rev-vdW-DF2 run on on Ru(10-15), the step Ru(CH3C(CH)C(CH2)CH3)(a) → Ru(a) + CH3C(CH)C(CH2)CH3(a) (remark: this method puts whole depositions too far uphill) finished: ΔE_rxn (species adsorbed separately) = 0.10 eV
r2SCAN+rVV10//rev-vdW-DF2 run on MoOI3* → MoOI2* + I* on Mo(110) precovered with 8.0 O/nm², surface cell area 1.12 nm² (remark: this method puts whole depositions too far uphill; the layer rearranges into a higher form than its reference, and a lower one may exist) finished: ΔE_rxn (species adsorbed separately) = -0.25 eV